We ran SevenNet-l3i5 (machine-learned potential) on CaRhNiGa2 (I-4m2) and found that its shear modulus (VRH average) is 21.58 GPa, its Young's modulus E in the Hill approximation is 59.71 GPa, its elastic stiffness constant C11 is 113.4 GPa, its elastic stiffness constant C12 is 65.66 GPa, its elastic stiffness constant C13 is 74.73 GPa and its elastic stiffness constant C33 is 114.3 GPa. When AgK4Na3O4 (I-42m) is calculated with MACE-MPA-0 (machine-learned potential), the shear modulus (VRH average) is 11.17 GPa, the Young's modulus E in the Hill approximation is 30.35 GPa, the maximum zone-centre vibrational frequency of the computational cell is 297.0 cm^-1, the mixing enthalpy with respect to P4/nmm KNaO and P4/nmm KAgO is -6.694 meV atom⁻¹, the Poisson's ratio ν_H in the Hill approximation is 0.359 and the longitudinal sound speed in the polycrystalline material is 4.020 km s⁻¹. We ran MACE-MPA-0 (machine-learned potential) on IrMgPtTi (I-4m2) and found that its shear modulus (VRH average) is 71.86 GPa, its Young's modulus E in the Hill approximation is 191.3 GPa, its elastic stiffness constant C11 is 257.9 GPa, its elastic stiffness constant C12 is 150.2 GPa, its elastic stiffness constant C13 is 154.6 GPa and its elastic stiffness constant C33 is 265.7 GPa. We ran MACE-MPA-0 (machine-learned potential) on PtIr2Cu3 (P-6m2) and found that its shear modulus (VRH average) is 77.97 GPa, its Young's modulus E in the Hill approximation is 208.9 GPa, its elastic stiffness constant C11 is 384.7 GPa, its elastic stiffness constant C12 is 202.8 GPa, its elastic stiffness constant C13 is 126.7 GPa and its elastic stiffness constant C33 is 308.7 GPa. When VGaO3 (R-3) is calculated with CHGNet 0.3.0 (machine-learned potential) (remark: doubtful: the cell is unstable against strain in DFT), the shear modulus (VRH average) is 41.06 GPa, the Young's modulus E in the Hill approximation is 113.5 GPa, the elastic stiffness constant C11 is 232.9 GPa, the elastic stiffness constant C12 is 144.5 GPa, the elastic stiffness constant C13 is 121.7 GPa and the elastic stiffness constant C33 is 215.9 GPa. We ran PET-OMAD-S (machine-learned potential) on Ta5NbC3 (Cm) and found that its shear modulus (VRH average) is 134.0 GPa, its Young's modulus E in the Hill approximation is 342.7 GPa, its maximum zone-centre vibrational frequency of the computational cell is 689.2 cm^-1, its mixing enthalpy with respect to P-31m Nb2C and P-31m Ta2C is -2.655 meV atom⁻¹, its Poisson's ratio ν_H in the Hill approximation is 0.279 and its longitudinal sound speed in the polycrystalline material is 5.596 km s⁻¹. When Ag2CaGeSi (I4mm) is calculated with MACE-MPA-0 (machine-learned potential), the shear modulus (VRH average) is 26.51 GPa, the Young's modulus E in the Hill approximation is 69.92 GPa, the elastic stiffness constant C11 is 104.4 GPa, the elastic stiffness constant C12 is 28.74 GPa, the elastic stiffness constant C13 is 53.89 GPa and the elastic stiffness constant C33 is 101.0 GPa. We ran MACE-MPA-0 (machine-learned potential) on RbKAuAs (P21/m) and found that its shear modulus (VRH average) is 7.10 GPa, its Young's modulus E in the Hill approximation is 18.90 GPa, its Poisson's ratio ν_H in the Hill approximation is 0.331, its longitudinal sound speed in the polycrystalline material is 2.352 km s⁻¹, its transverse wave speed c_T in a polycrystalline solid is 1.181 km s⁻¹ and its θ_D from elastic constants is 123.8 K. When CaInLiS3 (C2/m) is calculated with PET-MAD-S 1.6 (machine-learned potential), the shear modulus (VRH average) is 34.02 GPa, the Young's modulus E in the Hill approximation is 86.12 GPa, the Poisson's ratio ν_H in the Hill approximation is 0.266, the longitudinal sound speed in the polycrystalline material is 5.481 km s⁻¹, the transverse wave speed c_T in a polycrystalline solid is 3.096 km s⁻¹ and the θ_D from elastic constants is 376.9 K. We ran MACE-MPA-0 (machine-learned potential) on AuCu2In (P4/mmm) and found that its shear modulus (VRH average) is 30.96 GPa, its Young's modulus E in the Hill approximation is 84.94 GPa, its elastic stiffness constant C11 is 147.5 GPa, its elastic stiffness constant C12 is 86.70 GPa, its elastic stiffness constant C13 is 99.74 GPa and its elastic stiffness constant C33 is 127.6 GPa. When ordered CaGe0.5Si0.5N2 (I-4) is calculated with PET-OMAD-S+D3(BJ) (machine-learned potential), the shear modulus (VRH average) is 66.60 GPa, the Young's modulus E in the Hill approximation is 171.5 GPa, the elastic stiffness constant C11 is 343.3 GPa, the elastic stiffness constant C12 is 77.06 GPa, the elastic stiffness constant C13 is 95.99 GPa and the elastic stiffness constant C33 is 124.7 GPa. We ran SevenNet-0 (machine-learned potential) on HgNa2S3SeSi (Cm) and found that its shear modulus (VRH average) is 10.08 GPa, its Young's modulus E in the Hill approximation is 26.64 GPa, its Poisson's ratio ν_H in the Hill approximation is 0.321, its longitudinal sound speed in the polycrystalline material is 3.157 km s⁻¹, its transverse wave speed c_T in a polycrystalline solid is 1.620 km s⁻¹ and its θ_D from elastic constants is 186.5 K. We ran MACE-MPA-0 (machine-learned potential) on As4Ga5N (I-4) and found that its shear modulus (VRH average) is 33.41 GPa, its Young's modulus E in the Hill approximation is 85.60 GPa, its elastic stiffness constant C11 is 103.6 GPa, its elastic stiffness constant C12 is 42.83 GPa, its elastic stiffness constant C13 is 50.01 GPa and its elastic stiffness constant C33 is 93.30 GPa. We ran DFT-PBEsol on BaSr2Mg (Fm-3m) and found that its shear modulus (VRH average) is 9.65 GPa, its Young's modulus E in the Hill approximation is 23.62 GPa, its elastic stiffness constant C11 is 20.68 GPa, its elastic stiffness constant C12 is 11.05 GPa, its elastic stiffness constant C44 is 15.31 GPa and its Drude plasma energy ħω_p averaged over directions is 2.344 eV. When K6O2Se (P-31m) is calculated with DFT-PBEsol, the shear modulus (VRH average) is 7.19 GPa, the Young's modulus E in the Hill approximation is 18.84 GPa, the elastic stiffness constant C11 is 27.41 GPa, the elastic stiffness constant C12 is 13.51 GPa and the elastic stiffness constant C13 is 11.88 GPa. We ran DFT-PBEsol on SiV5 (R-3m) and found that its shear modulus (VRH average) is 82.44 GPa, its Young's modulus E in the Hill approximation is 216.7 GPa, its Poisson's ratio ν_H in the Hill approximation is 0.314, its longitudinal sound speed in the polycrystalline material is 7.123 km s⁻¹, its transverse wave speed c_T in a polycrystalline solid is 3.707 km s⁻¹ and its θ_D from elastic constants is 524.6 K.